Calculated properties

ordered Ga0.75In0.25N [Cm] | r2SCAN | volume per atom: 12.4 Å^3/atom